{"formula": "non-crystalline InGaZnO4", "case": "Zn atom (bonded to 4 O; 2.78 Å from the defect) at an O vacancy holding one H (charge +1; as H on metal; the missing O was bonded to 1 Ga and 2 Zn; nearest metals Zn at 1.9 Å, Zn at 2.1 Å, Ga at 2.1 Å, Zn at 2.8 Å and In at 3.3 Å)", "xc": "LAK on r2SCAN geometries", "remark": "such values missed their lab check; a learned potential made the glass; includes a lasting rearrangement of the glass", "⁶⁷Zn NQCC (C_Q) [MHz]": 8.5}